DFT results

r2SCAN gives In3TaO7 [P-1, triclinic] a mean net atomic charge of In from Bader analysis of 2.00 e, a mean net atomic charge of Ta from Bader analysis of 3.05 e and a mean net atomic charge of O from Bader analysis of -1.29 e.
r2SCAN predicts that VMoNiIr [Pmmm, orthorhombic] has a ρλ figure of merit along the worst transport axis of 9.35 ×10⁻¹⁶ Ω m².